DFT results

Zr3Ti2Ir3 (P63/mcm); MACE-MPA-0 (machine-learned potential); C44 48.62 GPa; Poisson's ratio (Hill) 0.346
Ti₂PtSi₂ (P4/mbm); PET-MAD-S 1.6 (machine-learned potential); C44 109.1 GPa; Poisson's ratio (Hill) 0.249; vL (polycrystal) 5.993 km s⁻¹; shear sound speed (polycrystalline) 3.462 km s⁻¹; Debye temperature (elastic) 466.3 K
Nb₈Cu₃NiAl₁₂ (R3̄m); PET-OMat-S (machine-learned potential); C44 99.54 GPa; highest Γ-point phonon frequency of the simulation cell 519.7 cm^-1; alloy formation enthalpy from the R3̄m parent compounds Nb₂CuAl₃ and Nb₂NiAl₃ -1.978 meV per atom; Poisson's ratio (Hill) 0.210; vL (polycrystal) 6.846 km s⁻¹; shear sound speed (polycrystalline) 4.150 km s⁻¹
Ti₆Al₂O (P3̄m1); SevenNet-0 (machine-learned potential) (remark: doubtful: the cell is unstable against strain in DFT); C44 35.40 GPa; Poisson's ratio (Hill) 0.365; vL (polycrystal) 6.545 km s⁻¹; shear sound speed (polycrystalline) 3.019 km s⁻¹; Debye temperature (elastic) 409.6 K
GdScSb (P4/nmm); MACE-MPA-0 (machine-learned potential); C44 21.61 GPa; Poisson's ratio (Hill) 0.296; vL (polycrystal) 4.039 km s⁻¹; shear sound speed (polycrystalline) 2.172 km s⁻¹; Debye temperature (elastic) 243.5 K
NbMo6 (R-3); MACE-MPA-0 (machine-learned potential); C44 138.2 GPa; Poisson's ratio (Hill) 0.345; vL (polycrystal) 6.701 km s⁻¹; shear sound speed (polycrystalline) 3.263 km s⁻¹; Debye temperature (elastic) 433.0 K
AgCu₂Al₂ (P4/mbm); EAM (force field); C44 31.96 GPa; Poisson's ratio (Hill) 0.401; vL (polycrystal) 4.635 km s⁻¹; shear sound speed (polycrystalline) 1.881 km s⁻¹; Debye temperature (elastic) 254.1 K
RbHI₂ (I4/mcm); MACE-MPA-0 (machine-learned potential); C44 3.89 GPa; highest Γ-point phonon frequency of the simulation cell 853.1 cm^-1; Poisson's ratio (Hill) 0.266; vL (polycrystal) 2.163 km s⁻¹; shear sound speed (polycrystalline) 1.221 km s⁻¹; Debye temperature (elastic) 118.7 K
Cd₅ZnS₂Se₄ (P31m); MACE-MPA-0 (machine-learned potential); C44 13.24 GPa; Poisson's ratio (Hill) 0.347; vL (polycrystal) 3.626 km s⁻¹; shear sound speed (polycrystalline) 1.757 km s⁻¹; Debye temperature (elastic) 194.1 K
CaNi2Cu4 (I4/mmm); MACE-MPA-0 (machine-learned potential); C44 40.14 GPa; Poisson's ratio (Hill) 0.317; vL (polycrystal) 4.800 km s⁻¹; shear sound speed (polycrystalline) 2.486 km s⁻¹; Debye temperature (elastic) 344.3 K
VHfNbC₃ (P3m1); MACE-MPA-0 (machine-learned potential); C44 203.6 GPa; Poisson's ratio (Hill) 0.247; vL (polycrystal) 7.609 km s⁻¹; shear sound speed (polycrystalline) 4.410 km s⁻¹; Debye temperature (elastic) 655.8 K
MgVCo₂ (P4/mmm); PET-OMat-S (machine-learned potential); C44 74.89 GPa; Poisson's ratio (Hill) 0.280; vL (polycrystal) 5.877 km s⁻¹; shear sound speed (polycrystalline) 3.251 km s⁻¹; Debye temperature (elastic) 459.1 K
Li₂BaCaP₂ (P3̄m1); PET-MAD-S 1.6+D3(BJ) (machine-learned potential); C44 38.43 GPa; Poisson's ratio (Hill) 0.215; vL (polycrystal) 5.350 km s⁻¹; shear sound speed (polycrystalline) 3.224 km s⁻¹; Debye temperature (elastic) 381.4 K
Ca₄ZrPd₅ (P4/mmm); PET-MAD-S 1.6 (machine-learned potential); C44 26.70 GPa; Poisson's ratio (Hill) 0.330; vL (polycrystal) 4.097 km s⁻¹; shear sound speed (polycrystalline) 2.063 km s⁻¹; Debye temperature (elastic) 249.6 K
Ni₂AuZn (P4/mmm); SevenNet-l3i5 (machine-learned potential); C44 59.55 GPa; Poisson's ratio (Hill) 0.366; vL (polycrystal) 4.133 km s⁻¹; shear sound speed (polycrystalline) 1.902 km s⁻¹; Debye temperature (elastic) 268.2 K
Mn₃Co₂Ge₃ (P6₃/mcm); MACE-MPA-0 (machine-learned potential); C44 48.24 GPa; highest Γ-point phonon frequency of the simulation cell 319.7 cm^-1; Poisson's ratio (Hill) 0.253; vL (polycrystal) 5.066 km s⁻¹; shear sound speed (polycrystalline) 2.915 km s⁻¹; Debye temperature (elastic) 411.6 K